Computed values

When interstitial H in theta-Al2O3 (total spin moment of 1 μB in the 0 charge state and 0 μB in the -1 charge state) is calculated with DD-r2SCAN (remark: one charge is never the lowest (negative U); such barriers missed their lab check, and real ones can be far lower), the classical barrier for electron capture at charge state 0 (configuration-coordinate diagram) is 0.12 eV, the Marcus barrier height for electron trapping at the defect with charge 0 is 0.23 eV, the classical hole-capture energy barrier from the crossing of the configuration-coordinate curves, initial charge -1 is 0.83 eV and the non-radiative hole-capture barrier by Marcus theory, starting from charge state -1 is 0.30 eV.
When Ni on the Hf site in HfSiO4 in I4_1/amd (total spin moment of 3 μB in the -1 charge state and 2 μB in the -2 charge state) is calculated with HISS (remark: a real capture probably passes through an excited state; such barriers missed their lab check, and real ones can be far lower), the classical hole-capture energy barrier from the crossing of the configuration-coordinate curves, initial charge -2 is 0.25 eV and the non-radiative hole-capture barrier by Marcus theory, starting from charge state -2 is 0.22 eV.
When a pair made of an O-site vacancy and an O-site vacancy in baddeleyite-type HfO2 (first O site 3-coordinate by Hf, mean 2.08 Å, second O site 3-coordinate by Hf, mean 2.08 Å, spin-only moments 1 μB (charge +3) and 0 μB (charge +2)) is calculated with DD-r2SCAN (remark: the pair isn't bound at some charges; from an extrapolated curve; such barriers missed their lab check, and real ones can be far lower), the classical barrier for electron capture at charge state +3 (configuration-coordinate diagram) is 0.84 eV.
We ran r²SCAN on a pair made of an O-site vacancy and Ga on the Hf site in ordered Hf0.5Zr0.5O2 in Pc (2Hf+1Zr-coordinated O site (mean 2.11 Å), net spin polarization 0 μB in the +1 charge state and 1 μB in the 0 charge state, +1 state taken in its metastable configuration) (remark: one charge is never the lowest (negative U); the host also self-traps holes; such barriers missed their lab check, and real ones can be far lower) and found that its classical hole-capture energy barrier from the crossing of the configuration-coordinate curves, initial charge 0 is 0.72 eV and its non-radiative hole-capture barrier by Marcus theory, starting from charge state 0 is 0.83 eV.
We ran r²SCAN on a pair made of a N-site vacancy and an Al-site vacancy in wurtzite AlN in P6_3mc (N↑ − N↓ equivalent to 1 μB at q = +3 and 0 μB at q = +2, higher-lying local minimum at q = +2) (remark: the spin is unsure; may be a broken-symmetry spin state; one charge would lose its carrier to a band; such barriers missed their lab check, and real ones can be far lower) and found that its classical hole-capture energy barrier from the crossing of the configuration-coordinate curves, initial charge +2 is 0.26 eV and its non-radiative hole-capture barrier by Marcus theory, starting from charge state +2 is 0.26 eV.
We ran r²SCAN on Ni on La's site in hexagonal La2O3 in P-3m1 (net spin 2 μB at charge -1 and 1 μB at charge -2, in a metastable form at charge -2) (remark: it has rearranged away from the named sites; one vibration describes it poorly; the carrier changes its orbital on the way; the host also self-traps holes; such barriers missed their lab check, and real ones can be far lower) and found that its classical hole-capture energy barrier from the crossing of the configuration-coordinate curves, initial charge -2 is 1.09 eV and its non-radiative hole-capture barrier by Marcus theory, starting from charge state -2 is 0.39 eV.
When Si on the Y site in C-type Y2O3 (Y site in a shell of 6 O, mean radius 2.28 Å, charge states -1 and -2 with net moments of 0 μB and 1 μB respectively, the -2 state being metastable) is calculated with r²SCAN (remark: it has rearranged away from the named sites; one charge would lose its carrier to a band; such barriers missed their lab check, and real ones can be far lower), the classical barrier for electron capture at charge state -1 (configuration-coordinate diagram) is 0.35 eV.
When a pair made of Hf on the Si site and C on the Si site in β-Si3N4 (total spin moment of 0 μB in the 0 charge state and 1 μB in the -1 charge state) is calculated with r²SCAN (remark: such barriers missed their lab check, and real ones can be far lower), the classical barrier for electron capture at charge state 0 (configuration-coordinate diagram) is 1.17 eV, the Marcus barrier height for electron trapping at the defect with charge 0 is 0.47 eV, the classical hole-capture energy barrier from the crossing of the configuration-coordinate curves, initial charge -1 is 0.68 eV and the non-radiative hole-capture barrier by Marcus theory, starting from charge state -1 is 1.08 eV.
When a pair made of a Ga-site vacancy and Ca on the Ga site in β-Ga2O3 in C2/m (first Ga site 4-coordinate by O, mean 1.84 Å, second Ga site 6-coordinate by O, mean 2.00 Å, spin-only moments 1 μB (charge -1) and 0 μB (charge -2)) is calculated with HISS (remark: one charge is never the lowest (negative U); such barriers missed their lab check, and real ones can be far lower), the classical barrier for electron capture at charge state -1 (configuration-coordinate diagram) is 0.03 eV and the Marcus barrier height for electron trapping at the defect with charge -1 is 0.02 eV.
We ran DD-r2SCAN on interstitial Ru in 4H-SiC in P6_3mc (N↑ − N↓ equivalent to 1 μB at q = +1 and 0 μB at q = 0, higher-lying local minimum at q = +1) (remark: one charge is never the lowest (negative U); such barriers missed their lab check, and real ones can be far lower) and found that its classical barrier for electron capture at charge state +1 (configuration-coordinate diagram) is 0.92 eV, its Marcus barrier height for electron trapping at the defect with charge +1 is 1.03 eV and its non-radiative hole-capture barrier by Marcus theory, starting from charge state 0 is 0.80 eV.
We ran HSE06 on a pair made of interstitial F and P on the N site in wurtzite GaN (N↑ − N↓ equivalent to 0 μB at q = +3 and 1 μB at q = +2, higher-lying local minimum at q = +2) (remark: it has rearranged away from the named sites; one charge is never the lowest (negative U); such barriers missed their lab check, and real ones can be far lower) and found that its classical hole-capture energy barrier from the crossing of the configuration-coordinate curves, initial charge +2 is 0.45 eV.
We ran HISS on Sc on the Zn site in zinc-blende ZnS (total spin moment of 0 μB in the +1 charge state and 1 μB in the 0 charge state) (remark: such barriers missed their lab check, and real ones can be far lower) and found that its classical barrier for electron capture at charge state +1 (configuration-coordinate diagram) is 0.08 eV and its Marcus barrier height for electron trapping at the defect with charge +1 is 0.07 eV.
When a pair made of a monovacancy and a substitutional B impurity in diamond-cubic Ge in Fd-3m (total spin moment of 1 μB in the 0 charge state and 0 μB in the -1 charge state) is calculated with HSE06 (remark: the spin is unsure; the pair isn't bound at some charges; from an extrapolated curve; such barriers missed their lab check, and real ones can be far lower), the classical hole-capture energy barrier from the crossing of the configuration-coordinate curves, initial charge -1 is 0.01 eV.
When a pair made of interstitial H and a monovacancy in cubic diamond (C) (total spin moment of 0 μB in the +1 charge state and 1 μB in the 0 charge state) is calculated with HISS (remark: may be a broken-symmetry spin state; from an extrapolated curve; such barriers missed their lab check, and real ones can be far lower), the classical hole-capture energy barrier from the crossing of the configuration-coordinate curves, initial charge 0 is 0.20 eV.
We ran DD-r2SCAN on Cu on the Cd site in zinc-blende CdTe in F-43m (total spin moment of 1 μB in the 0 charge state and 0 μB in the -1 charge state) (remark: from an extrapolated curve; such barriers missed their lab check, and real ones can be far lower) and found that its classical hole-capture energy barrier from the crossing of the configuration-coordinate curves, initial charge -1 is 0.23 eV.
We ran r²SCAN on Be on the Zr site in monoclinic ZrO2 (N↑ − N↓ equivalent to 0 μB at q = 0 and 1 μB at q = -1, higher-lying local minimum at q = -1) (remark: it has rearranged away from the named sites; the same atoms are lower as another defect; one charge is never the lowest (negative U); one vibration describes it poorly; from an extrapolated curve; such barriers missed their lab check, and real ones can be far lower) and found that its classical barrier for electron capture at charge state 0 (configuration-coordinate diagram) is 0.05 eV and its Marcus barrier height for electron trapping at the defect with charge 0 is 0.01 eV.